DFT results

formula; case; method; remark; As 3d5/2 binding energy shift relative to the substrate peak [eV]; initial-state contribution to the As 3d5/2 core-level shift relative to the substrate peak [eV]; final-state term of ΔEB(As 3d5/2) relative to the substrate peak [eV]
bare In0.5Ga0.5As(110); "surface As atom (bonded to H, 2 Ga and In; 0.6 Å below the adsorbate-free surface's top heavy atom) beside reacted HBr (split into Br (on In) and H (on As)), coverage 0.69 per nm²"; r2SCAN ΔSCF on r2SCAN+rVV10 geometries; "its lab check passed, but had no case like this; the alloy is an ordered stand-in; other products may be lower"; 0.74; 0.42; 0.32